First-principles data

compound, symmetry, case, theory, ΔE_sub [eV]
Zr2Si (zirconium silicide), "I4/mcm, #140", "Co_Si defect, 1/8 substitution", PET-OMat-S (machine-learned potential), 2.07
U2PN2, "P-3m1, #164", "Sb_P defect, 1/6 substitution", PET-OMat-S (machine-learned potential), 1.96